crystal  case  theory  N 2p share of the orbital emptied by vertical ionization [%]  As 4p share of the orbital emptied by vertical ionization [%]  As 4s share of the orbital emptied by vertical ionization [%]  C 2p share of the orbital emptied by vertical ionization [%]  root-mean-square radius of the orbital emptied by vertical ionization [Å]
gaseous As(NH2)(NHtBu)2  name: aminobis(tert-butylamino)arsine  ωB97M-V//ωB97X-D3(BJ)  64  17  7  7  2.1